formula & symmetry & method & remark & average potential for lithium uptake down to 1.5 V in the random phase approximation [V] \\
\hline
MgSn$_2$O$_5$ & Cmcm & the RPA on a reaction (on r²SCAN's orbitals, with some energies from r²SCAN) & from its rivals & 2.00 \\